First-principles data

r²SCAN run on substitutional aluminum (Al_In) near the interface in an amorphous Al2O3-on-In3GaZn2O8 stack, both layers amorphous, distance to interface 1 = 0.1 Å, in a-Al2O3, O coordination number 5 (remark: one site in one model; shallow levels aren't counted) finished: most stable defect charge state with the Fermi energy at the amorphous In3GaZn2O8 valence-band edge = 2 e, q at E_F = E_CBM of amorphous In3GaZn2O8 = 0.00 e
r²SCAN run on interstitial O near the interface of amorphous HfO2 on amorphous In3GaZn2O8, 4.3 Å into the amorphous In3GaZn2O8 from interface 2, bonded to 1 In + 2 O at charge +2, bonded to 3 In + 1 Zn at charge -2 (remark: one site in one model; shallow levels aren't counted; includes a wider rearrangement of the stack) finished: most stable defect charge state with the Fermi energy at the amorphous In3GaZn2O8 valence-band edge = 0.00 e, q at E_F = E_CBM of amorphous In3GaZn2O8 = -2 e